First-principles data

1. AlH(CH3)2 adsorbed on Al-terminated γ-TiAl(110) precovered with 4.4 N(CH3)2 per nm², 1.37 nm² cell: RPBE//rev-vdW-DF2 (remark: the same calculation in rev-vdW-DF2 missed its lab check on clean surfaces; the layer rearranges into a higher form than its reference, and a lower one may exist; an adsorbed state may be short-lived) adsorption energy (negative if bound) 0.81 eV, change in adsorption energy from the clean surface (positive if weaker) 1.66 eV
2. silicon (100) surface in the 2×1 reconstruction with one fluorine atom bonded to each dimer atom, C atom (bonded to H and 2 C; one of 3 alike) of intact adsorbed pyridine, surface coverage 0.85 nm⁻²: r²SCAN ΔSCF on r²SCAN+rVV10 geometries (remark: not checked against measurements; at best metastable, as a reacted form is lower; less sure, as electrons probably drifted into a level that the hole pulls down) core-level C 1s binding-energy shift (relative to C bonded to H and 2 C in gaseous pyridine, a mean over 3 such atoms) 0.89 eV, final-state (screening) part of the C 1s shift (relative to C bonded to H and 2 C in gaseous pyridine, a mean over 3 such atoms) -1.65 eV
3. 2H-AlN, Co_Al, charge -1, spin 3/2, about C3v symmetry, nucleus: Co with 4 N at 2.02 to 2.03 Å, part of the defect and with the most spin: DD-PBE0 on HSE06 geometries (remark: transition-metal guests' couplings missed their lab check; the orbital term is left out, and may be large) isotropic ⁵⁹Co hyperfine coupling a -117 MHz, axial ⁵⁹Co hyperfine coupling b (A∥ = a + 2b) -4.05 MHz
4. C diffusion along the Σ19 (331)[1-10] symmetric tilt grain boundary in fcc Cu: RPBE (remark: the same calculation in r2SCAN missed its lab check) activation energy including any defect formation (along [1-10]) 0.32 eV, activation energy including any defect formation (along [11-6]) 1.29 eV, activation energy in the easiest direction minus the bulk's -0.74 eV, activation energy in the easiest direction minus the bulk's, plus the segregation energy -1.38 eV
5. fluorinated α-Al2O3(0001), with 10.2 F per nm², ligand transfer F* + SiCl4 → Cl* + SiFCl3, which hands Cl to a top Al atom (originally bonded to 2 O and 2 F; already with 1 Cl in place of as many F), 1.37 nm² cell: rev-vdW-DF2//r²SCAN+rVV10 (remark: not checked against measurements; other bonds change too; the product has a lower form; the starting surface has a lower form) reaction energy (from the separated reactants to the separated products) 2.16 eV, desorption energy of the gaseous product 1.60 eV
6. bare tetragonal SrTiO3(001), SrO-ended, ordered monolayer of the amine C10H6F17N (R-NH2 → RNH2*, R = 1H,1H,2H,2H-perfluorodecyl), molecules packed at 1.65 per nm², 1 to a cell: r²SCAN+rVV10 on rev-vdW-DF2 geometries (remark: not checked against measurements) reaction energy per molecule (from the uncoated surface and the gas, negative if favourable) -1.66 eV
7. amorphous In-Ga-Zn-O (In:Ga:Zn = 10:1:1), Ga atom (bonded to 4 O and 1 H; to 4 O without the defect; 1.64 Å from the defect) at an O vacancy holding two H (charge 0; as two H on metals; the missing O was bonded to 2 Ga and 1 Zn; nearest metals Ga at 1.6 Å, Ga at 2.1 Å, Zn at 2.1 Å, Ga at 3.2 Å and In at 3.5 Å): HSE06 on r²SCAN geometries (remark: such values missed their lab check; a learned potential made the glass; includes a lasting rearrangement of the glass) quadrupole coupling C_Q of ⁷¹Ga -11.4 MHz
8. pristine anatase TiO2(101), reaction Ti* + SiBr4(g) → [1 Si in Ti's place]* + TiBr4(g) at a top Ti atom (originally bonded to 5 O), 1.55 nm² slab cell: r²SCAN+rVV10 (remark: not checked against measurements) reaction energy of the conversion -0.31 eV
9. β-PbF2(111) surface, reaction Pb* + 2 F* + SiCl4(g) → Pb vacancy + PbFCl(g) + SiFCl3(g) at a top Pb atom (originally bonded to 7 F), 1.35 nm² slab cell: ωB97M-V//r²SCAN+rVV10 (remark: r2SCAN+rVV10 missed its lab check on which materials etch; may include a rearrangement of the surface; the vacancy's form may be peculiar to r2SCAN+rVV10) overall reaction energy per atom removed 1.97 eV
10. trigonal V2N (P-31m, trigonal), migration of the Sb interstitial: r2SCAN Bader charge of Sb (in the lowest state) -1.03 e, magnetic moment of Sb (in the lowest state) 0 μB, relaxation volume (in the lowest state) 24.8 Å³, shortest Sb-V distance (in the lowest state) 2.38 Å
11. interstitial H in non-crystalline Ga-Zn oxide of metal ratio Ga:Zn = 1:1, number of atoms: 162, sample index: 7: DD-PBE0 + transition-state theory with r²SCAN prefactors (remark: a learned potential made the glass; the activation energy is too high, to judge by measurements) log10 of the defect's diffusivity in cm²/s (at 100 °C, Fermi level at the conduction band minimum, with trapping at charge -1) -27.3, log10 of the defect's diffusivity in cm²/s (at 200 °C, Fermi level at the conduction band minimum, with trapping at charge -1) -21.9, log10 of the defect's diffusivity in cm²/s (at 300 °C, Fermi level at the conduction band minimum, with trapping at charge -1) -18.3, log10 of the defect's diffusivity in cm²/s (at 400 °C, Fermi level at the conduction band minimum, with trapping at charge -1) -15.8
12. 4H-SiC (P63mc, hexagonal), Ge_Si–Ti_Si, 4H, charge 0, sites Si[4 C, 1.89–1.90 Å] and Si[4 C, 1.88–1.89 Å]: r2SCAN Bader charge of Si (mean over 4 atoms 4.1 Å from the defect's centre) 2.77 e, Bader charge of C (one atom 4.4 Å from the defect's centre) -2.76 e, Bader charge of Si (one atom 4.6 Å from the defect's centre) 2.77 e
13. gaseous ZnMe(O2CH), name: (formato)(methyl)zinc: G0W0@ωB97X-D3(BJ)//ωB97X-D3(BJ) (remark: not checked against measurements) binding energy of occupied level 14 (counted from the highest, with levels of like energy grouped) 22.1 eV, binding energy of occupied level 15 (counted from the highest, with levels of like energy grouped) 30.6 eV, binding energy of occupied level 16 (counted from the highest, with levels of like energy grouped) 33.7 eV
14. amorphous In-Ga-Zn oxide (In:Ga:Zn = 5:1:3), In atom (bonded to 5 O and 1 H; to 5 O without the defect; 1.94 Å from the defect) at an O vacancy holding two H (charge 0; as two H on metals; the missing O was bonded to 2 In and 2 Zn; nearest metals In at 2.1 Å, Zn at 2.3 Å, In at 2.4 Å, Zn at 2.6 Å and Zn at 3.7 Å): r2SCAN (remark: not checked against measurements; a learned potential made the glass; with the core hole its sign may differ) initial-state In 1s binding-energy shift (relative to its element's mean in the defect-free film) 0.45 eV, initial-state In 1s binding-energy shift (relative to the same atom without the defect) 0.07 eV
15. heavily doped ZnTe (F-43m) with 3.12% substitution of Zn by Li ([Li] = 5.6×10²⁰ cm⁻³), periodic doping, neutral charge state, lattice vectors held at pristine r2SCAN+rVV10 values, SOC off: TASK on r²SCAN geometries (remark: not checked against measurements) dopant scattering potential for holes (rms matrix element times cell volume, between states 0.52 Å⁻¹ apart and 0.21 eV from the band edge) 29 eV Å³
16. the reaction cod* → cyclo[CH2CH2CHCHCH2CHCHCH]* + H* on Al/Cu-terminated η2-CuAl(001) (axes b < c < a), cod: 1,5-cyclooctadiene: RPBE//rev-vdW-DF2 (remark: not checked against measurements) reaction energy (each species adsorbed separately) 0.57 eV
17. wurtzite GaN (P63mc, hexagonal), Mn_Ga–Be_i, charge +2, spin 2, about Cs symmetry, nucleus: Ga with 4 N at 1.92 to 1.95 Å, 3.24 Å from the atom with the most spin, mean of 2 alike: PBEsol on HSE06 geometries net spin on the atom (in its Voronoi cell) 0.016 electrons
18. formation of N(CH3)2* and SiH3* from SiH3N(CH3)2* on the Si-terminated (111) face of CoSi2 precoated with silicon at 16.1 at./nm², slab cell with a surface area of 1.12 nm²: harmonic transition-state theory on RPBE//rev-vdW-DF2 (remark: may be too fast, as any rise to the separated fragments isn't counted; the reactant is unbound in this method, so this means little) log10 of the forward rate constant in s⁻¹ (200 °C) 9.2, log10 of the forward rate constant in s⁻¹ (300 °C) 9.8, log10 of the forward rate constant in s⁻¹ (400 °C) 10.2
19. Ru(dmpd)2 adsorbed on Ru(10-11), dmpd: 2,4-dimethylpentadienyl: r²SCAN+rVV10//rev-vdW-DF2 (remark: the same calculation in rev-vdW-DF2 missed its lab check) adsorption energy (negative if bound) -2.33 eV
20. amorphous ternary oxide containing indium and zinc in a mole ratio of 2 to 1, In atom (with a share of the trapped electrons; neighbours O at 2.07, 2.14 and 2.22 Å; nearest metal Zn at 2.58 Å; 1.84 Å from the defect) at an O vacancy (charge 0; the missing O was bonded to 3 In and 1 Zn; nearest metals Zn at 1.8 Å, In at 1.8 Å, In at 2.5 Å, In at 2.7 Å and Zn at 3.8 Å): LAK ΔSCF on r²SCAN geometries (remark: not checked against measurements; a learned potential made the glass) core-level In 3d binding-energy shift (relative to its element's mean in the defect-free film) -0.57 eV
21. m-ZrO2, Mg_Zr–Ta_Zr, charge -2, spin 1/2, about C1 symmetry, nucleus: Zr with 7 O at 1.98 to 2.37 Å, 3.87 Å from the atom with the most spin: HSE06 (remark: hardly checked against measurements for such a metal; the isotropic part lacks core polarization) axial ⁹¹Zr hyperfine coupling b (A∥ = a + 2b) 1.13 MHz
22. HCl/GaAs(110) (8.9 molecules nm⁻² adsorbed on the clean surface), 1.35 nm² slab cell: r²SCAN+rVV10 (remark: a rebuilt layer, which a real surface needn't reach; from a provisional projection) mean ICOHP of the intact back bonds to Ga before the modification (surface As bonded to 1 H of the added atoms) -5.00 eV, mean ICOHP of the intact back bonds to Ga after the modification (surface As bonded to 1 H of the added atoms) -5.06 eV
23. F-exchanged hydroxylated monoclinic HfO2(-111) slab with 2.3 terminal and 2.3 bridging OH nm⁻² and 3.1 F nm⁻² in place of OH, recoil ejection of F from the surface, PKA: F with 2 F–Hf bonds to the surface, depth from topmost atom: 1.11 Å, direction: outward normal, cell: 1.31 nm², temperature: 0 K: r²SCAN molecular dynamics (remark: not checked against measurements; the fragment may still share charge with the slab where its flight was stopped) threshold recoil energy 8.27 eV, ratio of the threshold recoil energy to the frozen-atom removal energy 1.11
24. N-on-O substitutional defect near the amorphous Al2O3/amorphous In3GaZn2O8 heterointerface, a-In3GaZn2O8 side, 2.4 Å from interface 1, local coordination 2 Ga + 1 Zn: r2SCAN (remark: one site in one model; the glass itself may hold the carrier; includes a wider rearrangement of the stack; not converged with the cell's size; its depth differs with its charge; the same calculation in HSE06 missed its lab check) transition level above valence band of amorphous In3GaZn2O8 (+5/0) 0.94 eV